[GGA-PBEsol] HfZrSe4, sheet, uniaxial strain ε_yy = -1.2%, y in-plane and ⊥ shortest lattice vector: electron affinity = 5.18 eV
[GGA-PBEsol] Ga3AlN3As (No. 156): formation energy = -0.35 eV per atom